{"formula": "Ir(acac)(CO)2 + BH3 → IrH(CO)2 + BH2OC(CH3)(CHC(CH3)(O)) (ligand exchange, gas phase)", "case": "acac: acetylacetonate", "xc": "ωB97X-D3(BJ)", "relative entropy ΔS of the singlet TS in step 1 of 2 at 298 K and 1 bar (separated reactants as zero) [J/(mol K)]": -145.0, "zero-point energy contribution to the transition-state enthalpy relative to the separated reactants (singlet pathway, step 1 of 2) [kJ/mol]": 11.3}
{"formula": "P42/nmc tetragonal ZrO2 containing 12.5% indium and 12.5% niobium on the metal sites", "case": "zero external stress, random alloy modelled by one Zr24In4Nb4O64 SQS", "xc": "r2SCAN+rVV10", "effective coordination number (ECN) of O": 3.0, "d_mean(O), bond length [angstrom]": 2.117}
{"formula": "AlMe2Cl adsorbed on bare GaSb(110)", "case": "coverage 0.63 per nm², intact", "xc": "r2SCAN+rVV10", "remark": "this method missed its lab check", "E_ad with ½ E([AlMe2Cl]2) as the gas-phase reference [eV]": -0.66}
{"formula": "the gas-phase protolysis Pt(CH3)2(cod) + N2H4 → Pt(NH2NH)(CH3)(cod) + CH4", "case": "cod: 1,5-cyclooctadiene", "xc": "PBE0-D3(BJ)//ωB97X-D3(BJ)", "remark": "the same calculation in ωB97M-V missed its lab check on transition metals' reaction enthalpies", "heat of reaction ΔH at 298 K [kJ/mol]": -34.2}
{"formula": "gaseous Bi(OMe)2", "case": "name: dimethoxobismuth", "xc": "ωB97M-V//ωB97X-D3(BJ)", "weight of Bi-centered 6p orbitals in the relaxed anion's excess-electron orbital [%]": 93, "RMS radius of the excess-electron orbital in the relaxed anion [angstrom]": 2.0}
{"formula": "freestanding (110)-oriented nonpolar Pbcn ZrO2 thin film with a thickness of 2 cation layers", "case": "indexed with a = 5.0 Å, b = 5.6 Å, c = 5.2 Å, no adsorbates, symmetry imposed", "xc": "PBEsol on r2SCAN+rVV10 geometries", "remark": "not checked against measurements; the Pbcn crystal isn't quite a minimum; keeps its phase only while its symmetry is held", "surface energy γ (mean of both faces) [J m⁻²]": 1.30, "energy with respect to the bulk monoclinic (P21/c) phase [meV per cation]": 949.6, "unsigned vacuum potential jump ΔV_vac between opposite faces [eV]": 0.00}
{"formula": "decomposition of surface-bound CF3 to surface-bound CF2 and fluorine adatom on Cu(111)", "xc": "harmonic transition-state theory on r2SCAN+rVV10//rev-vdW-DF2", "remark": "the same calculation in rev-vdW-DF2 missed its lab check on barriers", "decadic logarithm of the forward rate coefficient in s⁻¹ at 200 °C": 9.4, "decadic logarithm of the forward rate coefficient in s⁻¹ at 300 °C": 10.0, "decadic logarithm of the forward rate coefficient in s⁻¹ at 400 °C": 10.5, "log10(k_rev/s⁻¹) at 300 °C, per site at unit coverages": 9.9}
{"formula": "tetragonal W5Si3", "sg": "I4/mcm, No. 140", "case": "Vac_Si, Si 4a site", "xc": "r²SCAN", "defect relaxation volume (192-site supercell) [Å^3]": -5.6, "minimum distance between the vacant lattice site and Si [angstrom]": 2.37}
{"formula": "Zn and V co-doped wurtzite AlN (4.17% and 2.08% of cation sites, respectively)", "case": "zero external stress, random alloy modelled by one Al45Zn2VN48 SQS", "xc": "r²SCAN", "static dielectric constant in the c-plane, strain-clamped": 8.31, "ε_zz (static, z ∥ c) at constant strain": 9.96}
{"formula": "*AlClI2 → *AlClI + *I on the Al/Co-terminated CoAl(110) facet", "xc": "harmonic transition-state theory on rev-vdW-DF2", "remark": "this method missed its lab check on barriers", "log₁₀ of the surface reaction probability per collision from the gas phase at 300 °C": 0.0}
{"formula": "[TiOF2(OH)2]²⁻(aq) + HF(aq) ⇌ [TiOF3(OH)]²⁻(aq) + H2O", "xc": "ωB97M-V/SMD//B3LYP-D4 with no outer waters", "remark": "not checked against measurements, and ωB97M-V/SMD's mean absolute error on binding constants is 8.1 log units", "log10 equilibrium constant (25 °C)": 12.2, "standard reaction free energy ΔG° at 25 °C [kJ/mol]": -69.4}
{"formula": "reaction Al(acac)(CH3)* → Al(CH3)* + acac* on Co(0001)", "case": "acac: acetylacetonate", "xc": "harmonic transition-state theory on rev-vdW-DF2", "remark": "this method missed its lab check on barriers", "decadic logarithm of the forward rate coefficient in s⁻¹ at 200 °C": 3.0, "decadic logarithm of the forward rate coefficient in s⁻¹ at 300 °C": 4.8, "decadic logarithm of the forward rate coefficient in s⁻¹ at 400 °C": 6.1, "log10(k_rev/s⁻¹) at 300 °C, per site at unit coverages": 10.8}
{"formula": "Mo(N(CH3)2)4 adsorbed on Mo(110) precovered with 4.6 NH per nm²", "case": "1.75 nm² cell", "xc": "rev-vdW-DF2", "remark": "this method missed its lab check on clean surfaces", "adsorption energy E_ads (negative = bound) [eV]": -2.92}
{"formula": "niobium(100)", "xc": "PBEsol", "WF [eV]": 3.66}
{"formula": "N2O adsorbed at the bare (-111) face of monoclinic HfO2", "case": "molecular adsorbate, areal density 0.76 nm⁻²", "xc": "r2SCAN+rVV10", "adsorption energy (negative if bound) [eV]": -0.57}
{"formula": "Ru(0001) with its terrace covered by 4.0 Cl per nm²", "case": "etch step *RuCl + *Cl → RuCl2(g) (the Ru is an adatom, and takes Cl from the terrace), 1.01 nm² supercell", "xc": "r2SCAN+rVV10", "remark": "not checked against measurements", "reaction energy to the adsorbed product in its lowest form found [eV]": -0.20}